DFT results

rigid-ion Morse (force field) run on tetragonal ZrO₂, (001)-plane biaxial strain: +3.6%, cell clamped out of plane (remark: doubtful) finished: energy relative to the unstrained cell = 63.68 meV/atom, mean in-plane stress, positive in tension = 23.59 GPa
SevenNet-0 (machine-learned potential) run on La2FeAlO6 (R-3), -4.5% uniaxial strain along [0001] finished: energy relative to the unstrained cell = 18.18 meV/atom, uniaxial stress, positive in tension = -11.01 GPa
r2SCAN run on BaSrHf₂O₆ (P4/mmm, no. 123), uniaxially strained by +1% along [001] finished: energy relative to the unstrained cell = 1.297 meV/atom, uniaxial stress, positive in tension = 3.116 GPa
MACE-MPA-0+D3(BJ) (machine-learned potential) run on BaLaGaO4 (I4mm), +3% uniaxial strain along [001], other dimensions held finished: energy relative to the unstrained cell = 4.238 meV/atom, uniaxial stress, positive in tension = 1.840 GPa
revPBE run on L12 Pt3In (Pm-3m), +1.6% biaxial strain in the (111) plane (remark: doubtful: it includes the strain energy of another functional's geometry) finished: energy relative to the unstrained cell = -11.37 meV/atom
PET-OMat-S (machine-learned potential) run on CoPd (Pm, no. 6), [001]–[010] shear strain: +6.75% finished: energy relative to the unstrained cell = 10.28 meV/atom, shear stress = 3.562 GPa
PET-MAD-S 1.6 (machine-learned potential) run on LaPd2As2 (I4/mmm), +3% biaxial strain in the (001) plane finished: energy relative to the unstrained cell = 14.97 meV/atom, mean in-plane stress, positive in tension = 3.832 GPa
PBEsol run on CdHgSSe (R3m, no. 160), +2.4% axial strain along [0001] at fixed cross-section finished: energy relative to the unstrained cell = 4.094 meV/atom, uniaxial stress, positive in tension = 2.039 GPa
PBEsol run on Y₄MgZnS₈ (F4̄3m, no. 216), uniaxially strained by +0.75% along [111] finished: energy relative to the unstrained cell = 0.318 meV/atom, uniaxial stress, positive in tension = 0.628 GPa
SevenNet-l3i5 (machine-learned potential) run on cubic Laves phase NbCr₂, +3% equibiaxial strain in (001) finished: energy relative to the unstrained cell = 16.95 meV/atom, mean in-plane stress, positive in tension = 6.321 GPa
EAM (force field) run on TaW3 (Ama2), +0.75% uniaxial strain along [001] finished: energy relative to the unstrained cell = 0.780 meV/atom, uniaxial stress, positive in tension = 1.965 GPa
PW91 run on BaCaHfTiO₆ (I4̄, no. 82), (001)-plane biaxial strain: -4.5%, cell clamped out of plane (remark: doubtful: it includes the strain energy of another functional's geometry) finished: energy relative to the unstrained cell = 147.8 meV/atom